CsCoCl₃ (cesium cobalt trichloride) (P6₃/mmc), spin polarization neglected by DFT-PBE => unit-cell edge length a 7.301 Å, lattice parameter c 5.813 Å, ρ_calc 3.691 g cm⁻³, nearest-neighbor distance averaged over all atoms 2.618 Å; vs expt.: CsCoCl3 (hexagonal, CsNiCl3 type, P63/mmc): a = 7.19, c = 6.03 Å